First-principles data

Within DFT-PBE, HfGeSiO6 in P2 is found to have an electron effective mass m* of 0.72 m0.
Within DFT-PBE, a 2D sheet of ordered Hf0.5Zr0.5BiBr is found to have a cell parameter a of 3.387 angstrom, a b of 6.962 angstrom, an average nearest-neighbor distance ⟨dNN⟩ of 2.846 angstrom and a vertical distance between the top and bottom atoms of 4.290 angstrom.
ScIn3N4 in Pm-3m (-2.4% uniaxial strain along [111]) was studied in DFT-PBE, where its wavenumber of the lowest-lying optical phonon at the Brillouin zone centre (negative if imaginary) equals 115.4 1/cm.
Within PET-OMAD-S (machine-learned potential), Ta2TiVC4 in P2/m, No. 10 (-2% biaxial strain in the (010) plane) is found to have an energy difference ΔE with respect to the unstrained lattice of 14.52 meV per atom and a mean biaxial stress (tension positive) of -11.80 GPa.
NaCl-type barium oxide was studied in DFT-PBEsol, where its atomic volume equals 21 Å^3/atom.
WMoCuAl5 in P4/mmm, No. 123 (-0.8% biaxial strain in the (001) plane) was studied in DFT-PBEsol, where its calculated electronic band gap equals 0.0 eV.
ordered Mg0.75Zn0.25O in Pmm2, No. 25 (-0.75% biaxial strain in the (010) plane) was studied in PET-OMat-S (machine-learned potential), where its energy difference ΔE with respect to the unstrained lattice equals 0.979 meV per atom and its mean biaxial stress (tension positive) equals -1.848 GPa.
Within DFT (LDA), WMo3N4 in P-6m2 is found to have a cell parameter a of 2.816 angstrom, a c lattice constant of 22.57 angstrom, a ρ_calc of 11.31 g/cm³ and an average nearest-neighbor distance ⟨dNN⟩ of 2.139 angstrom.